First-principles data

Compound	Method	Result
elementary diffusion step of P across the O–Sn–O unit, with Si(IV) replaced by Sn, at the SiO₂-on-Si(001) boundary (structural model A, around site 28, 148° and 148° Si–O–Si bridges)	PET-MAD (a learned potential)	reaction energy ΔE for the diffusion step 0.249 eV; migration energy 0.456 eV
a Σ11(113) grain boundary in Rh with Si for its tight atom	r2SCAN (VASP, on a learned potential's structure, mesh ang: 32)	grain boundary segregation energy per defect 0.0366 eV; GB energy 0.529 J/m²
O on Al–Mo–Al(111) under +2% strain	r2SCAN (our DFT code, four layers)	adsorption energy of atomic oxygen at 1/4 monolayer coverage -4.34 eV; differential O chemisorption energy (1/4 → 1/2 ML) -4.67 eV; Δφ(θ = 1/4 ML) -0.10 eV; perpendicular O–substrate stretch at θ = 1/4 ML 365 cm^-1
a (10-11) grain boundary in Ru	LDA (SIESTA, unrelaxed, basis: double-ζ polarised)	specific resistance 0.28 fΩ m²
a (11-22) grain boundary in Ru with S in hole 1	r2SCAN meta-GGA	grain boundary segregation energy per defect -0.96 eV; GB energy 0.135 J/m²; grain boundary excess volume 0.551 Å; specific resistance 0.6492 fΩ m²
N diffusion hop along the C–O–Si⁴⁺ path with C on one Si⁴⁺ site in a-SiO₂ (model A, across 1, ∠Si–O–Si = 119°)	HSE06 hybrid DFT	formation energy with respect to the atom in crystalline silicon 1.47 eV; reaction energy ΔE for the diffusion step 0.804 eV; migration energy 2.43 eV
oxygen adsorbed on Mo(110) strained by +6%	r2SCAN (our DFT code)	adsorption energy of atomic oxygen at 1/4 monolayer coverage -4.23 eV; differential O chemisorption energy (1/4 → 1/2 ML) -4.18 eV; adsorption energy of oxygen on increasing the coverage from 1/2 to 1 ML -3.60 eV; perpendicular O–substrate stretch at θ = 1/4 ML 444 cm^-1
a Σ5(310) grain boundary in Rh	PET-MAD (a learned potential)	GB energy 1.35 J/m²; grain boundary excess volume 0.329 Å